First-principles data

## bare NiAl(110), reaction Ru(tmm)(CO)3 → Ru(tmm)(CO)2* + CO* (Ru(tmm)(CO)3 = tricarbonyl(trimethylenemethane)ruthenium), 0.92 nm² cell
optB88-vdW//r²SCAN+rVV10 results
remark: not checked against measurements
reaction energy (from the separated reactants to the adsorbed products, with the surface annealed): -1.62 eV

## Si(100)-(2×1), with one H on each dimer atom, carrying the product of Ru(chd)(CO)3 → Ru(chd)(CO)2* + CO, reaction RuH(chd)(CO)2* + H2 → RuH2(CO)2(chd·H)*, 1.18 nm² cell
HSE06-D3(BJ)//r²SCAN+rVV10 results
remark: not checked against measurements; other bonds change too
reaction energy (from the separated reactants to the adsorbed products): 0.30 eV

## clean molybdenum (110) surface, reaction MoO2Cl2 → MoOCl2* + O* at a full inhibitor layer of 1-octanethiol (bound by OctSH → C8H17S* + ½ H2; 5.9 per nm²), less one molecule per cell,, 1.54 nm² cell
r²SCAN+rVV10 results
remark: not checked against measurements; the inhibitors move aside, over an unknown barrier; the reference layer relaxed to a lower form
reaction energy (from the separated reactants to the adsorbed products): -3.98 eV

## AlN(0001), with NH2 on three in four of the top Al atoms and NH3 on the rest, carrying the product of N-H* + Ru(dmpd)2 → N-Ru(dmpd)* + Hdmpd, reaction Ru(dmpd)* + H2 → RuH* + Hdmpd, 1.00 nm² cell
rev-vdW-DF2//r²SCAN+rVV10 results
remark: not checked against measurements; the polar slab has an unscreened field; the precursor's own reaction is doubtful; the reference surface relaxed to a lower form
reaction energy (from the separated reactants to the adsorbed products): 0.50 eV

## TiN(111) with a full monolayer of O at the next-layer N lattice sites and 1/3 ML H bonded to O, reaction O-H* + Ru(cymene)(chd) → O-Ru(cymene)(chd·H)* (Ru(cymene)(chd) = (1,3-cyclohexadiene)(p-cymene)ruthenium), 0.93 nm² cell
optB88-vdW//r²SCAN+rVV10 results
remark: not checked against measurements
reaction energy (from the separated reactants to the adsorbed products): -1.11 eV

## Ge(100)-(2×1), with one H on each dimer atom, reaction Ge-H* + MoO2Cl2 → Ge-Cl* + MoHO2Cl, 1.28 nm² cell
optB88-vdW//r²SCAN+rVV10 results
remark: not checked against measurements
reaction energy (from the separated reactants to the adsorbed products): 0.06 eV
reaction energy (from the separated reactants to the separated products): 0.58 eV
desorption energy of the gaseous product: 0.52 eV

## bare Co(0001), reaction Ru(acac)3 → C15H20O6Ru* + H* (by C-H scission; Ru(acac)3 = tris(acetylacetonato)ruthenium), 1.47 nm² cell
optB88-vdW//r²SCAN+rVV10 results
remark: not checked against measurements
reaction energy (from the separated reactants to the adsorbed products): -1.87 eV

## OH-terminated amorphous HfO2 (6.7 OH nm⁻²), reaction [C3H4F3S]* + HfCl4 → Cl* + [C3H4F3S]HfCl3 at a full inhibitor layer of CF3C2H4SH (bound by CF3C2H4SH + OH* → C3H4SF3* + H2O; 3.3 per nm²), 1.19 nm² cell
optB88-vdW//r²SCAN+rVV10 results
remark: not checked against measurements; in the adsorbed product the ligand only bridges to the surface; one patch of a glass that a learned potential made
reaction energy (from the separated reactants to the adsorbed products): -1.06 eV